DFT results

rhombohedral Ca4NiO6 in R-3c, #167, Sc_{Ca} defect (8-fold site), doped with 12.5% scandium by r2SCAN -> net magnetic moment of the simulation cell (spin only) 1 μ_B, maximum spin magnetic moment on a single atom 0.836 μ_B
trigonal Ga3Al3P4As2 in P3m1, #156, neutral Va_{Al} defect (site 3 of 3), calculated in a cell of 48 atoms by TM (remark: doubtful: the moment doesn't fit the electron count, so bands are partly filled on this k-mesh) -> net magnetic moment of the simulation cell (spin only) 1.222 μ_B, maximum spin magnetic moment on a single atom 0.256 μ_B